Computed values

CuGa3As2Te2 [No. 115], chromium dopant on a copper site (Cr(Cu)) | r²SCAN+rVV10 with HSE06 band edges | unpaired electrons (charge 0) 5
Ni0.875Zn0.125TiO3 [No. 148], randomly substituted solid solution | r²SCAN+U | volume 10 Å³ per atom
Heusler Cu2ZrAl [Fm-3m], (111) surface, ending in Cu over Al | r²SCAN | work function 3.7 eV
BaZn(CO3)F2 [No. 176], aluminum dopant on a zinc site (Al(Zn)) | r²SCAN with HSE06 band edges | zero phonon line (hole capture at charge 0) 6.06 eV | relaxation energy (hole capture at charge 0) 2.58 eV | mean phonon energy (hole capture at charge 0) 95 meV | lower bound on the Huang Rhys factor (hole capture at charge 0) 27.2 | classical barrier to nonradiative capture (hole capture at charge 0) 1.17 eV | emission peak if radiative (hole capture at charge 0) 3.48 eV
Sc12Fe6Sn [Im-3], Fe and Sc on each other's sites, charge: 0 | r²SCAN | energy to exchange two nearby atoms 2.22 eV
YDyO3 [No. 206], randomly substituted solid solution | HSE06 (remark: 4f levels left out) | theoretical least direct gap 5.63 eV | theoretical gap bowing 0.01 eV
ordered In0.75Al0.25N [No. 8], indium vacancy (V(In)), position 2a, x/a = 0.24, y/b = 0, z/c = 0.91 | r²SCAN with HSE06 band edges (remark: further charges may be stable) | zero phonon line (hole capture at charge +1) 0.72 eV | relaxation energy (hole capture at charge +1) 0.62 eV | mean phonon energy (hole capture at charge +1) 49 meV | classical barrier to nonradiative capture (hole capture at charge +1) 0.00 eV
Ni4PdAlP [No. 123], (101) surface plane, terminated by half a layer of Pd, with Ni beneath | r²SCAN | work function 4.4 eV
stannite CuZn2InS4 [I-42m], Mg on Cu's site, in the growth that favours it most | r²SCAN with HSE06 band edges | formation energy with Fermi level in mid gap 0.22 eV
BaZnO2 [Cmcm], (130) surface, ending in Zn over Ba | r²SCAN | filled surface states above valence top 0.20 eV | empty surface states below conduction bottom 0.22 eV | tensile surface stress averaged over directions 0.9 N/m
Cs4Mg3H10 [No. 64], terbium dopant on a magnesium site (Tb(Mg)), 8f lattice site located at 0, 0.12, 0.84 | r²SCAN with HSE06 band edges (remark: 4f levels left out) | transition level above valence band (+1/0) 2.99 eV | transition level below conduction band (+1/0) 1.28 eV | transition level above valence band (0/-1) 4.07 eV | transition level below conduction band (0/-1) 0.20 eV
ordered Mg0.5Hg0.25Zn0.25S [No. 121], (110) surface plane, HgZnS2-terminated, with S beneath, from the bulk band edges | HSE06 | ionization potential 7.1 eV
Ca10Al6Ge9 [No. 166], (11-20) surface plane, Ca-terminated, with Ge beneath, from the bulk band edges | r²SCAN | electron affinity 3.3 eV
Cu2HgSnS4 [No. 121], mercury vacancy (V(Hg)), under the most favorable growth conditions for the defect | r²SCAN with HSE06 band edges (remark: further charges may be stable) | formation energy with Fermi level in mid gap 1.43 eV
ordered SrZr0.5Ti0.5O3 [No. 87], (110) surface plane, O-terminated, with ZrTiO2 beneath, from the bulk band edges | r²SCAN | electron affinity 3.1 eV
zirconium dodecaboride [No. 225], (111) surface plane, terminated by 3 B, with Zr beneath and, on the other side, terminated by 6 B, with 3 B beneath | r²SCAN | mean surface energy 3.00 J/m² | mean tensile surface stress averaged over directions 1.7 N/m
EuGe2-type calcium disilicide, (10-11) surface plane, Si-terminated, with Ca beneath | r²SCAN | surface energy 0.8 J/m²
strontium magnesium tungstate [No. 87], (001) surface plane, terminated by half a layer of Sr2O2, with MgWO4 beneath, from the bulk band edges | r²SCAN | electron affinity 0.7 eV
B2 ruthenium monosilicide, neutral ruthenium vacancy (V(Ru)), Ru-rich limit | r²SCAN | unrelaxed formation energy 2.49 eV | change of net moment 0.0 μB
NiPt3 [I4/mmm], (101) surface, ending in half a plane of Ni over Pt | r²SCAN | moment within spheres of topmost atoms (Ni) 1.13 μB | moment within spheres of topmost atoms (Pt) 0.23 μB
CrVO4-type indium orthophosphate, self-trapped hole polaron | r²SCAN | trapping energy 0.65 eV | level above valence band 2.00 eV | distortion energy 1.35 eV | hopping barrier 0.06 eV
LiLa2HO3 [No. 71], (011) surface plane, terminated by half a layer of LiH, with O beneath | r²SCAN | tensile surface stress averaged over directions -0.2 N/m
NdCrS3 [No. 62], neutral neodymium vacancy (V(Nd)), Nd-rich limit | r²SCAN | unrelaxed formation energy 7.56 eV
Sr3Zn3In [No. 63], (001) surface plane, terminated by half a layer of SrZn, with Sr beneath | r²SCAN | surface energy 0.7 J/m²
monoclinic ZrO2 [P21/c], N on O's site next to Y on Zr's site | r²SCAN | lowest energy found relative to the nearest pair (charge -2, 3.88 Å apart) -0.18 eV | lowest energy found relative to the nearest pair (charge -2, 4.05 Å apart) -0.17 eV | lowest energy found relative to the nearest pair (charge -2, 4.27 Å apart) -0.18 eV | lowest energy found relative to the nearest pair (charge -2, 4.4 Å apart) -0.19 eV | lowest energy found relative to the nearest pair (charge -2, 4.47 Å apart) -0.17 eV | lowest energy found relative to the nearest pair (charge -2, 4.52 Å apart) -0.09 eV
MgGeSb2 [I-42d], Eu on Mg's site, in the growth that favours it most | r²SCAN+rVV10 with HSE06 band edges | formation energy with Fermi level at valence band top (charge +3) 2.24 eV | formation energy with Fermi level at valence band top (charge +2) 1.95 eV | formation energy with Fermi level at valence band top (charge +1) 1.77 eV | formation energy with Fermi level at valence band top (charge 0) 1.84 eV | formation energy with Fermi level at valence band top (charge -1) 2.92 eV | formation energy with Fermi level at valence band top (charge -2) 4.24 eV
Li3Ba2NbN4 [C2/c], (100) surface, ending in Li over Ba, from the bulk band edges | r²SCAN | electron affinity -0.1 eV
Ba4In2Te2Se5 [P4/mbm], K on Ba's site, site 4e at 0 0 0.29 | r²SCAN+rVV10 with HSE06 band edges (remark: further charges may be stable) | zero phonon line (electron capture at charge 0) 2.18 eV | relaxation energy (electron capture at charge 0) 0.46 eV | mean phonon energy (electron capture at charge 0) 14 meV | lower bound on the Huang Rhys factor (electron capture at charge 0) 32.2 | classical barrier to nonradiative capture (electron capture at charge 0) 1.59 eV | emission peak if radiative (electron capture at charge 0) 1.72 eV
Al4Sb3As [P-43m], O on As's site | HSE06 (remark: further charges may be stable) | transition level above valence band (+1/-1) 0.89 eV | transition level below conduction band (+1/-1) 0.55 eV
diamond cubic elemental silicon [No. 227], complex formed by a substitutional antimony dopant and a substitutional selenium dopant (Sb(Si)–Se(Si)) | HSE06 | binding energy (positive if they attract) (Sb_Si(+1) + Se_Si(+1) → Sb_Si–Se_Si(+2)) -0.25 eV | binding energy (positive if they attract) (Sb_Si(+1) + Se_Si(0) → Sb_Si–Se_Si(+1)) 0.63 eV | binding energy (positive if they attract) (Sb_Si(+1) + Se_Si(0) + e⁻ → Sb_Si–Se_Si(0)) 0.75 eV
double perovskite LiSm2OsO6, (011) surface plane, terminated by half a layer of Li, with O beneath, from the bulk band edges | r²SCAN (remark: 4f levels left out) | electron affinity 2.6 eV
SrNb8O14 [No. 55], (010) surface plane, terminated by half a layer of O, with O beneath, from the bulk band edges | r²SCAN | ionization potential 5.8 eV